Calculated properties

formula	space group	theory	result	experiment
Ce-Ni compound CeNi5	P6/mmm, no. 191	r²SCAN	calculated density 8.96 g/cm³; decomposition energy ΔEd (compound minus competing phases) -45 meV per atom; atomization energy per atom 4.84 eV atom⁻¹; total DOS at the Fermi energy 0.83 per eV per atom	density = 8.75 g/cm³ (CaCu5 type, X-ray density from lattice constants)
PtSnSi (platinum tin silicide)	P4/nmm, no. 129	r2SCAN+rVV10	volume per atom 19.1 A^3/atom	-